First-principles data

At the rVV10 level, TiPt<sub>3</sub>S<sub>3</sub>Se<sub>5</sub> (Pm) shows a density of states within about 0.4 eV of the Fermi energy of 0.296 states/eV per atom.